According to LDA on r²SCAN+rVV10 geometries, a substrate-free ZrO2 film 6 cation layers thick, cut parallel to the (110) plane of the tetragonal P42/nmc crystal (top and bottom surfaces each with 2 O swapped for as many NH per 26 Å², Miller indices of the 3.6 × 3.6 × 5.2 Å cell) (remark: not checked against measurements; it may have no barrier to the lower form; only metastable) has a surface energy (mean of both faces, relative to the crystal and free NH3 and H2O at 0 K) of 3.08 J/m2, an excess energy over the bulk monoclinic (P21/c) polymorph and free NH3 and H2O molecules at 0 K of 902.2 meV per cation and a substitution energy relative to the clean slab, per O replaced by NH, with NH3 as reactant and H2O as by-product (negative if exothermic) of 0.766 eV.
At the LDA on r²SCAN+rVV10 geometries level, a substrate-free HfO2 film 6 cation layers thick, cut parallel to the (110) plane of the tetragonal P42/nmc crystal (3.6 × 3.6 × 5.2 Å cell setting, +1.5% equibiaxial strain, adsorbate-free, no symmetry breaking allowed) (remark: not checked against measurements; keeps its phase only while its symmetry is held) shows a surface energy (mean of both faces, relative to the equally strained crystal) of 2.33 J/m2, an energy relative to the unstrained bulk monoclinic (P21/c) phase of 809.9 meV per cation and an unsigned vacuum potential jump ΔV_vac between opposite faces of 0.00 eV.
According to PBEsol on r²SCAN+rVV10 geometries, an unsupported 5-cation-layer Hf0.5Zr0.5O2 (-111) slab cleaved from the monoclinic P21/c phase (ordering: alternating Hf/Zr planes, cell: 2×1, adsorbates: none) (remark: not checked against measurements) has a surface energy (mean of both faces) of 1.13 J/m2, an energy above the bulk monoclinic (P21/c) polymorph of 309.5 meV per cation and an unsigned vacuum potential jump ΔV_vac between opposite faces of 0.00 eV.
According to LDA on r²SCAN+rVV10 geometries, a free-standing (110) film of 10 cation layers cut from zinc blende (F-43m) GaN (indexed on a 4.5 × 4.5 × 4.5 Å cell, bare) (remark: not checked against measurements) has a surface energy (mean of both faces) of 2.12 J/m2, an energy above the bulk wurtzite phase (P63mc) of 390.9 meV per cation, an energy of the crystal that it was cut from relative to the bulk wurtzite (P63mc) phase of 11.4 meV per cation and an unsigned vacuum potential jump ΔV_vac between opposite faces of 0.00 eV.
At the r²SCAN+rVV10//rev-vdW-DF2 level, the (10-10) face of Al3 Ni2 in P-3m1 (outer planes as cut: Al/AlNi/AlNi/Al at depths of 0.0/1.2/2.3/3.5 Å, axes: 4.0 × 4.0 × 4.9 Å) (remark: not checked against measurements) shows a surface energy (at mid-range chemical potentials) of 1.86 J/m2.
According to RPBE//rev-vdW-DF2, the (301) face of cobalt monosilicide (CoSi) in P213 (outer planes as cut: Co/Co/Co/Co at depths of 0.0/0.2/0.3/0.5 Å) (remark: not checked against measurements) has a surface energy (at mid-range chemical potentials) of 2.44 J/m2.
At the PBEsol level, the crystal surface cut parallel to the (7 -1 1) plane of titanium(III) nitride (TiN) in Fm-3m (vicinal of (100), no reconstruction, lowest-energy step termination at mid-range μ in PBEsol, lowest CN = 3 (N), N step excess of +0.5 atoms per period over bulk and terrace contributions) (remark: not checked against measurements) shows a surface energy (chemical potentials midway between the pure elements' limits) of 2.02 J/m2.
At the r²SCAN on r²SCAN+rVV10 geometries level, a free-standing (101) film of 7 cation layers cut from rutile (P42/mnm) GeO2 (bare) (remark: not checked against measurements) shows a surface energy (mean of both faces) of 1.79 J/m2, an excess energy over the rutile-type (P42/mnm) bulk crystal of 370.1 meV per cation and an unsigned vacuum potential jump ΔV_vac between opposite faces of 0.01 eV.
At the rev-vdW-DF2 level, the (210) face of hafnium monosilicide (HfSi) in Pnma (outer planes as cut: Hf2/Hf2/Si2/Si2 at depths of 0.0/0.5/0.7/2.4 Å, axes: 6.9 × 3.8 × 5.2 Å) (remark: not checked against measurements) shows a surface energy (at mid-range chemical potentials) of 3.01 J/m2, a surface energy (Si-poor limit) of 2.77 J/m2 and a surface energy (Si-rich limit) of 3.25 J/m2.
At the r²SCAN+rVV10 on rescaled PBEsol geometries level, the (110) face of nickel disilicide (NiSi2) (fluorite structure, unreconstructed, terrace ending in a whole Si-Ni-Si layer, vicinal to (111), third lowest-energy edge termination in PBEsol at midway chemical potentials, whose least coordinated atom is Si with 3 neighbours, with 1 more Si atom per period than the crystal and its terraces would have) (remark: not checked against measurements) shows a surface energy (chemical potentials midway between the pure elements' limits) of 2.37 J/m2.
At the one-shot HSE06 on r²SCAN+rVV10 orbitals and geometries level, a free-standing wurtzite (P6_3mc) AlN(10-10) slab with 8 cation layers (unpassivated) (remark: not checked against measurements) shows a surface energy (mean of both faces) of 2.37 J/m2 and an energy above the bulk wurtzite phase (P63mc) of 284.4 meV per cation.
At the LDA on r²SCAN+rVV10 geometries level, anatase TiO2 (001) (bulk I41/amd, free-standing slab, 6 cation layers) (double-sided adsorption, 6 HF per side per (2×2) cell of 57 Å²) (remark: not checked against measurements) shows a surface energy (mean of both faces, relative to the crystal and free HF at 0 K) of -1.51 J/m2 and an integral adsorption energy per HF, starting from the uncovered film (negative for exothermic uptake) of -1.684 eV.
According to r²SCAN+rVV10//rev-vdW-DF2, the (011) face of zirconium disilicide (ZrSi2) in Cmcm (outer planes as cut: Si/Zr/Si2/Zr at depths of 0.0/0.2/0.7/1.2 Å, axes: 3.7 × 14.8 × 3.7 Å) (remark: not checked against measurements; the surface reconstructs far from this termination) has a surface energy of 2.18 J/m2.